Calculated properties

Formula, Case, Method, Remark, Result
shorted capacitor of tetragonal (P4mm) PbZr0.5Ti0.5O3 (001) between Ru(0001) electrodes, "11 cation planes thick, ending in PbO, ordered alloy, hcp Ru strained to fit the film, single domain, at the interface that the polarization points away from", r2SCAN+rVV10, not checked against measurements; an interface reacted, number of contacts per unit area between film O and electrode Ru atoms 14.7 per nm²; smallest interatomic separation between film-side O and electrode-side Ru 2.02 angstrom; mean interfacial bond length between film O and electrode Ru 2.13 angstrom; number of contacts per unit area between film Pb and electrode Ru atoms 16.8 per nm²; smallest interatomic separation between film-side Pb and electrode-side Ru 2.81 angstrom; mean interfacial bond length between film Pb and electrode Ru 3.15 angstrom
short-circuited RuO₂(100)/Pca2_1-Hf₀.₅Zr₀.₅O₂(001)/RuO₂(100) heterostructure with each electrode terminated by its O plane, "8 cation planes thick, ordered alloy, rutile RuO2 strained to fit the film, abrupt single-domain model, polarization counted from cubic fluorite, with 1/2 O removed and 1/2 N added for each outermost cation at its top interface, polarized away from the top interface, at the interface that the polarization points toward", r2SCAN+rVV10, not checked against measurements; an electrode reconstructed; the film reconstructed here, number of contacts per unit area between film O and electrode Ru atoms 7.6 per nm²; smallest interatomic separation between film-side O and electrode-side Ru 1.86 angstrom; mean interfacial bond length between film O and electrode Ru 2.02 angstrom; number of contacts per unit area between film Zr and electrode O atoms 6.3 per nm²; smallest interatomic separation between film-side Zr and electrode-side O 2.02 angstrom; mean interfacial bond length between film Zr and electrode O 2.17 angstrom
zero-bias MIM junction of FE Hf₀.₅Zr₀.₅O₂(111) (Pca2_1) with Ru(0001) on both sides, "6 cation planes thick, ordered alloy, hcp Ru strained to fit the film, abrupt single-domain model, polarization counted from cubic fluorite, with Ge in place of all the outermost cations at its top interface, polarized toward the top interface, at the interface that the polarization points toward", r2SCAN+rVV10, not checked against measurements; the film became distorted at an interface; the film reconstructed here, number of contacts per unit area between film O and electrode Ru atoms 13.3 per nm²; smallest interatomic separation between film-side O and electrode-side Ru 2.00 angstrom; mean interfacial bond length between film O and electrode Ru 2.07 angstrom; number of contacts per unit area between film Ge and electrode Ru atoms 15.5 per nm²; smallest interatomic separation between film-side Ge and electrode-side Ru 2.46 angstrom; mean interfacial bond length between film Ge and electrode Ru 2.82 angstrom